{"compound": "tetragonal ZrBi", "space_group": "P4/nmm", "method": "rMS-RPBEl", "remark": "doubtful: it includes the strain energy of another functional's geometry", "heat of formation [eV/atom]": -0.42}
{"compound": "Ba4MgZnBi4", "space_group": "I222", "method": "DFT (PBEsol)", "heat of formation [eV/atom]": -0.81}